Formula	Space group	System	Theory	Remark	Result
In4PbGe3Te4	No. 8	-	PET-OMAD-S (machine-learned potential)	doubtful: it includes the strain energy of another functional's geometry	heat of formation -0.13 eV atom⁻¹
Ru5Ni	No. 123	-	r2SCAN	-	heat of formation 0.15 eV atom⁻¹
NaLaVO4	No. 129	-0.75% strain applied along the [001] axis	optB88-vdW	not the ground state	computed electronic band gap 0.00 eV
Co2HfGa	No. 123	-	r2SCAN	-	V/N 13.4 A^3/atom
CoNiCuAl2	No. 156	-	r2SCAN	-	unit-cell edge length a 3.926 Å; lattice parameter c 4.852 Å; density ρ 6.028 g/cc; average nearest-neighbor distance 2.378 Å
MgSnS2	No. 186	-	TASK	-	directional harmonic mean hole mass ⟨1/mh*⟩⁻¹ 0.868 mₑ
TaNbGe	No. 107	lattice fixed to that of TaNbSn	SOGGA	-	density of states N(E) averaged over approximately EF ± 0.2 eV 0.534 states/eV per atom; Fermi velocity averaged over the Fermi surface 4.605 10⁵ m/s
Mg4SnSe2Te3	No. 160	(0001) in-plane biaxial strain of +2%	r2SCAN	without LO-TO splitting	highest Γ-point phonon frequency 280 1/cm
Pt2CoAl3	No. 123	+0.75% strain applied along the [110] axis	PBEsol	-	computed electronic band gap 0.00 eV
MgY2GeO6	No. 148	-	ωB97X	-	computed direct band gap 11.94 eV
Co6In2CN	No. 225	-	MACE-MPA-0 (machine-learned potential)	-	G_Hill 89.70 GPa; E_Hill 232.7 GPa; highest zone-center phonon frequency of the computed cell 486.0 1/cm; formation energy referenced to the Pm-3m phases of Co3InN and Co3InC -24.13 meV atom⁻¹; Poisson's ratio (Hill) 0.297; aggregate compressional wave velocity VP 5.880 km s⁻¹
KRbS	No. 194	-	HSE06	-	density ρ 2.739 g/cc; average nearest-neighbor distance 3.322 Å; unit-cell edge length a 5.469 Å; lattice parameter c 7.331 Å; mean Rb-site bond distance (CN = 3) 3.158 Å